First-principles data

A substitutional Mg impurity at the Si site (site 1 of 6) in ordered Si0.5Sn0.5 (space group P3m1) (16.7% Mg) was studied in LDA, where its density of states within about 0.4 eV of the Fermi level equals 0.199 states/eV per atom.

Within LDA, a two-dimensional structure of Hf1 Te4 V1 (space group P2/m) (2 layers) is found to have a work function of 5.1 eV.

A substitutional F impurity at the O site (next to 4 Be) in Be3 Cu1 O4 (space group Amm2) (1 in 16) was studied in PBE (remark: doubtful), where its density of states within about 0.4 eV of the Fermi level equals 0.228 states/eV per atom and its spin polarisation near the Fermi level equals -59.24 %.

A neutral vacancy on the N sublattice in ordered Hf0.5Ti0.5N (space group P-6m2) (36-atom cell, from the pure elements) was studied in PBE, where its formation energy equals 2.9 eV.

Within PET-OMat-S (machine-learned potential), a neutral Au interstitial in potassium tetrachloroaurate (space group P2_1/c) (24-atom cell, from the pure elements) is found to have a formation energy of 0.6 eV.

Within r2SCAN+rVV10, a substitutional Ge impurity at the C site (next to 6 Ta) in Al2 C2 Ta3 Ti1 (space group P3m1) (1 in 8) (remark: doubtful: it includes the strain energy of another functional's geometry) is found to have a substitution energy of 5.5 eV.

Within PBEsol, the (10-10) surface of Pt2Si (space group P-62m) (22.5 Å film) is found to have a surface energy of 1.7 J/m2.

Within HSE06@PBE, the (010) surface plane of Ge2 Se1 Sn1 Te2 (space group Cm) (4.2 Å film) is found to have a calculated smallest direct gap of 1.037 eV.

Hf2TaNbC4 (space group C2/m) was studied in r2SCAN, where its density of states within about 0.4 eV of the Fermi level equals 0.277 states/eV per atom.

Within PET-MAD-S 1.6 (machine-learned potential), rock-salt zinc telluride (space group Fm-3m) is found to have a bulk modulus of 55 GPa. Experimentally, ZnTe (zincblende, F-43m) has a bulk modulus of 51 GPa.

The (010) surface plane of B2 Fe1 Ni1 (space group Pmn2_1) (20.8 Å film) was studied in PET-OMat-S (machine-learned potential), where its surface energy equals 2.1 J/m2.

A sheet of VSnS4 (space group C2/m) (1 layer) was studied in PBE+D3(BJ), where its formation energy equals -0.6 eV/atom.

monoclinic aluminum niobate (space group C2/m) was studied in PBE, where its calculated smallest direct gap equals 3.800 eV.

Within PBEsol, a neutral N interstitial in GaAl3N4 (space group P-42m) (under -3% of biaxial strain in the (001) plane, 32-atom cell) is found to have a net spin moment of the cell of 1 μB and a largest spin moment on one atom of 0.404 μB.

Within PBE0@PBE, cotunnite-type CaH2 (space group Pnma) is found to have a calculated band gap of 4.8 eV.

Within HSE06@PBE, a (11-20) surface slab of ordered Ga0.5Al0.5N (about 8 Å thick) is found to have an electron affinity of 3.2 eV.

Within PBEsol, Sc2Al3InN6 (space group C2/m) is found to have a volume of 10 Å³/atom.

HfZrSi2O8 (space group I-4) was studied in r2SCAN (remark: doubtful: it includes the strain energy of another functional's geometry), where its formation energy equals -3.4 eV/atom.

Within LDA, a substitutional As impurity at the Ge site (site 2 of 4) in ordered Sn0.125Si0.375Ge0.5 (space group P3m1) (1 in 16) is found to have a lattice constant a of 3.972 Å, a lattice constant c of 13.13 Å, a mean distance from the doped site to its 4 nearest neighbours of 2.560 Å and a change in volume per atom of 0.167 %.

Within PBEsol, a substitutional vanadium impurity at the Mo site in Al5 Co1 Mo1 Ti1 (space group P4/mmm) (1 in 4) (remark: doubtful: it includes the strain energy of another functional's geometry) is found to have a substitution energy of 0.2 eV.

Within PBE+D3(BJ), a substitutional S impurity at the Cl site (2-fold site) in zirconium tetrachloride (space group P-1) (1 in 24) is found to have a lattice constant a of 6.218 Å, a lattice constant b of 6.344 Å, a lattice constant c of 7.362 Å, a mean distance from the doped site to its 2 nearest neighbours of 2.604 Å and a change in volume per atom of -0.355 %.

Within PBE, Br1 Cl3 Li1 Na3 (space group R3m) is found to have a volume of 29 Å³/atom.

Within PBE, Al2 As1 In2 P2 Sb1 (space group Pm) is found to have an energy of mixing from InAlPAs and InAlPSb in the R3m structure of 7.769 meV/atom.

Within LDA, a substitutional N impurity at the O site (site 3 of 3) in thallium metavanadate (space group Pbcm) (1 in 24) is found to have a net spin moment of the cell of 1 μB and a largest spin moment on one atom of 0.491 μB.